Computed values

We ran HSE06 ΔSCF on r²SCAN+rVV10 geometries on a surface Cu atom (bonded to O, and to O of the adsorbate; 0.6 Å below the adsorbate-free surface's top heavy atom) beside reacted MeSO3H (split into CH3O3S (on Cu) and H (on O)) on bare Cu2O(111) (coverage 0.81 per nm²) (remark: its lab check passed, but had no case like this; another termination may be more stable; the surface is metastable, as it has a lower form; includes a rearrangement of the slab; other products may be lower; less sure for a transition metal in a compound) and found that its core-level Cu 2p3/2 binding-energy shift (relative to the substrate's own line) is 0.21 eV.